crystal  symmetry  theory  density of states within about 0.2 eV of the Fermi energy [states/eV per atom]
Si4C3Ge  P-43m, no. 215  HSE06  0.060